DFT-r2SCAN predicts that tetragonal Sc2Ir5P2 in P4/mmm has a width of the photon-energy interval showing hyperbolic behaviour of 0.00 eV, a chroma √(a*² + b*²) of 3, a L* of 80, an a* value of 0.00, a yellowness (b*) of 3 and a minimum ħω_p over polarizations of 2.90 eV. DFT-r2SCAN predicts that trigonal LiMgIn in P3m1 has a width of the photon-energy interval showing hyperbolic behaviour of 0.00 eV, a chroma √(a*² + b*²) of 8, a L* of 87, an a* value of -2, a yellowness (b*) of -8 and a minimum ħω_p over polarizations of 4.88 eV. r2SCAN+rVV10 gives monoclinic PdTa2Se6 in C2/m a width of the photon-energy interval showing hyperbolic behaviour of 0.09 eV, a chroma √(a*² + b*²) of 1, a L* of 67, an a* value of 1, a yellowness (b*) of -1 and a minimum ħω_p over polarizations of 0.27 eV. DFT-r2SCAN gives orthorhombic NaPtB in Cmce a width of the photon-energy interval showing hyperbolic behaviour of 0.00 eV, a chroma √(a*² + b*²) of 14, a L* of 75, an a* value of -1, a yellowness (b*) of 14 and a minimum ħω_p over polarizations of 2.07 eV. r2SCAN+rVV10 predicts that hexagonal MgNiN in P-6m2 has a width of the photon-energy interval showing hyperbolic behaviour of 0.84 eV, a chroma √(a*² + b*²) of 7, a L* of 66, an a* value of -2, a yellowness (b*) of 7 and a minimum ħω_p over polarizations of 0.32 eV. DFT-r2SCAN gives ThTe4 in P4/mcc a width of the photon-energy interval showing hyperbolic behaviour of 0.00 eV, a chroma √(a*² + b*²) of 5, a L* of 72, an a* value of -4, a yellowness (b*) of 3 and a flat-surface absorptance averaged over the solar spectrum of 58 %. DFT-r2SCAN predicts that orthorhombic Sc2Mo3Ge4 in Pnma has a width of the photon-energy interval showing hyperbolic behaviour of 0.00 eV, a chroma √(a*² + b*²) of 1, a L* of 77, an a* value of 0.00, a yellowness (b*) of 1 and a minimum ħω_p over polarizations of 0.95 eV. DFT-r2SCAN gives cubic PtZnSb in F-43m a width of the photon-energy interval showing hyperbolic behaviour of 0.00 eV, a chroma √(a*² + b*²) of 4, a L* of 71, an a* value of 4, a yellowness (b*) of -1 and a minimum ħω_p over polarizations of 6.65 eV.